Compound, System, Method, Remark, Result
"hydroxylated α-Al2O3(0001), with 15.3 bridging OH per nm²", "W atom (in C10H24N3W; bonded to 3 N, and to 3 O of the surface) of the adsorbed product of the step O-H* + W(NtBu)2(NMe2)2 → O-W(NtBu)2(NMe2)* + HNMe2, coverage 0.73 per nm²", r²SCAN ΔSCF on r²SCAN+rVV10 geometries, not checked against measurements; the product may have lower forms; less sure for a transition metal in a compound, core-level W 4f7/2 binding-energy shift (relative to W bonded to 4 N in gaseous W(NtBu)2(NMe2)2) -0.98 eV; initial-state part of the W 4f7/2 shift (relative to W bonded to 4 N in gaseous W(NtBu)2(NMe2)2) -0.26 eV; final-state (screening) part of the W 4f7/2 shift (relative to W bonded to 4 N in gaseous W(NtBu)2(NMe2)2) -0.72 eV
bare C54-TiSi2(001), "W atom (bonded to 4 N, and to 2 Si of the surface) of intact adsorbed W(NtBu)2(NMe2)2, coverage 0.64 per nm²", r²SCAN ΔSCF on r²SCAN+rVV10 geometries, "not checked against measurements; the thin slab distorts; the surface is metastable, as it has a lower form; partly dissociated, with a bond stretched by over 18%; a bond of the surface opens; less sure for a transition metal in a compound", "core-level W 4f7/2 binding-energy shift (relative to W bonded to 4 N in gaseous W(NtBu)2(NMe2)2, after adding the adsorbate-free surface's work function) -2.32 eV; initial-state part of the W 4f7/2 shift (relative to W bonded to 4 N in gaseous W(NtBu)2(NMe2)2, after adding the adsorbate-free surface's work function) 0.18 eV; final-state (screening) part of the W 4f7/2 shift (relative to W bonded to 4 N in gaseous W(NtBu)2(NMe2)2, after adding the adsorbate-free surface's work function) -2.50 eV"
bare (111)-oriented rhodium surface, "W atom (in Cl2OW; bonded to O and 2 Cl, and to 2 Rh of the surface) of reacted WOCl4 (split into Cl2OW (on Rh) and 2 × Cl (on Rh)), θ = 1.01 nm⁻²", PBEsol ΔSCF on r²SCAN+rVV10 geometries, not checked against measurements; other products may be lower; less sure for a transition metal in a compound, "core-level W 4f7/2 binding-energy shift (relative to W bonded to O and 4 Cl in gaseous WOCl4, after adding the adsorbate-free surface's work function) -4.41 eV"